First-principles data

When SrCo2As2 in I4/mmm is calculated with PBE, the volume is 18.4 Å³/atom.

When a nanosheet of GeSb₂Se₄ (two layers, turned 180°, Se over a deeper Se) is calculated with LDA (remark: doubtful), the work function is 4.60 eV.